First-principles data

InAs (Pa-3) / r²SCAN / lowest optical-branch frequency at the BZ center (negative for an imaginary mode) 49.07 cm-1
B2 LuMg / PBE / computed band gap 0.0 eV
InAl5P6 (Cm), -3% uniaxial strain along [010], other dimensions held / HSE06@PBE / computed smallest valence-to-conduction band gap at the same k-point 2.686 eV
MoPTi (Pmn21), +2.4% equibiaxial strain in (001) / PBEsol / cell length a 3.379 Å / b 6.663 Å / c 7.689 Å / theoretical density 6.706 g/cm^3 / average nearest-neighbour interatomic distance 2.450 Å / minimum distance from Ti to its nearest neighbors 2.412 Å